Simulation summary

Compound; System; Method; Shortest Mg-Al distance [Å]; Expansion normal to the boundary, relative to the clean one [Å]
Mg at the Σ11 (113)[1-10] STGB in fcc Al; substituting for Al, 1.08 solute atoms per nm²; r2SCAN meta-GGA; 2.88; 0.04